Computed values

- amorphous InGaZnO4 (a-InGaZnO4), O atom (bonded to 1 In, 1 Ga and 1 Zn at 1.84 to 2.02 Å), defect-free, quenched sample 2: LAK on r²SCAN geometries (remark: such values missed their lab check; a learned potential made the glass) ¹⁷O quadrupole coupling constant (C_Q) 4.97 MHz